HgGa<sub>4</sub>Sb<sub>4</sub>Se (#8); DFT-HSE06; theoretical largest energy gap near the Fermi level: 0.492 eV; theoretical occupied-unoccupied gap: 0.492 eV
BaPtGe (#198), (001) surface plane, slab thickness = 10.1 Å; PET-OMAD-S (machine-learned potential); surface energy: 0.88 J m-2
ScAgTe2 (R3m), (11-20) surface, 6.3 Å film; DFT-HSE06; E<sub>vac</sub> − E<sub>VBM</sub>: 5.67 eV
HfTiMoNi (#216), (110) surface plane, slab thickness = 8.8 Å; DFT-HSE06; workfunction: 4.31 eV
Fr<sub>2</sub>GeAs<sub>2</sub> (#72); DFT-HSE06; heat of formation: -0.43 eV atom⁻¹
Ag<sub>5</sub>Al<sub>7</sub> (#6), neutral Ag vacancy (site 3 of 4), simulation box of 24 atoms; optB88-vdW; mean density of states in a window of roughly ±0.4 eV centred on E<sub>F</sub>: 0.312 states/eV per atom
D024 ZrPt3 (P63/mmc), Ta substituting for Zr (site 2 of 2), 1 in 8; WC; mean density of states in a window of roughly ±0.4 eV centred on E<sub>F</sub>: 0.269 states/eV per atom
Ga<sub>7</sub>AlP<sub>8</sub> (#8), neutral Li in an interstitial position, 32-atom supercell, referenced to the pure elements; r²SCAN+D3(BJ); E<sub>f</sub>: 0.47 eV
ScHfAu<sub>4</sub> (#123), (110) surface plane, slab thickness = 9.9 Å; r²SCAN+D3(BJ); workfunction: 4.50 eV
Pt8Ga (I4/mmm), Ir substituting for Pt (next to 2 Ga and 10 Pt), 1 in 24; DFT-r2SCAN; mean density of states in a window of roughly ±0.4 eV centred on E<sub>F</sub>: 0.923 states/eV per atom
YAlSi (#109), (110) surface plane, slab thickness = 7.2 Å; HSEsol (remark: doubtful: it includes the strain energy of another functional's geometry); surface energy: 1.31 J m-2
Ge<sub>3</sub>SiC (#8); DFT (LDA); mean density of states in a window of roughly ±0.4 eV centred on E<sub>F</sub>: 0.055 states/eV per atom
MoSCl<sub>3</sub> (#2), Se dopant on a Cl site (site 2 of 3), site fraction 1/24; r²SCAN+D3(BJ); net spin magnetic moment per cell: 7 Bohr magnetons; maximum spin magnetic moment on a single atom: 0.777 Bohr magnetons
CdHgSe<sub>2</sub> (#8), (010) surface plane, slab thickness = 6.5 Å; rev-vdW-DF2; E<sub>vac</sub> − E<sub>VBM</sub>: 5.47 eV
TiV<sub>3</sub>N<sub>2</sub> (#74); DFT-r2SCAN; heat of formation: -1.12 eV atom⁻¹
YbRu<sub>2</sub>P<sub>2</sub> (#139), neutral P-on-Ru antisite defect, simulation box of 25 atoms; DFT-r2SCAN (remark: doubtful); mean density of states in a window of roughly ±0.4 eV centred on E<sub>F</sub>: 1.692 states/eV per atom
α-diarsenic tritelluride (#12), Cd dopant on a Te site (site 3 of 3), site fraction 1/18; vdW-DF2 (remark: doubtful: it includes the strain energy of another functional's geometry); energy of substitution: 0.44 eV
Ca<sub>2</sub>Ru<sub>2</sub>O<sub>7</sub> (#141), In dopant on a Ru site, site fraction 1/8; DFT-r2SCAN; energy of substitution: 0.39 eV
BaCaPb<sub>4</sub> (#62); DFT-PBEsol (remark: doubtful: the cell and its end members may not have kept one structure); ΔH<sub>mix</sub> relative to BaPb<sub>2</sub> (Pnma) and CaPb<sub>2</sub> (Pnma): 11.74 meV per atom
Ba<sub>7</sub>Sr<sub>4</sub>Ca (#164); DFT-PBEsol; theoretical occupied-unoccupied gap: 0.000 eV
Hg5S2Se2Te (I-4m2); DFT-PBEsol; volume per atom: 28.6 Å³/atom
TiVS<sub>2</sub> (#162); DFT-r2SCAN; mean density of states in a window of roughly ±0.4 eV centred on E<sub>F</sub>: 0.733 states/eV per atom
Zr<sub>2</sub>MoGe<sub>2</sub> (#127), (100) surface plane, slab thickness = 6.8 Å; vdW-DF3-opt2; workfunction: 4.20 eV
Ag<sub>2</sub>RuBr<sub>6</sub> (#148), atomically thin sheet, 2-layer-thick film; PBEsol+DMFT; largest persistent d-electron local moment in the paramagnet: 1.780 Bohr magnetons; largest instantaneous d-electron local moment: 2.173 Bohr magnetons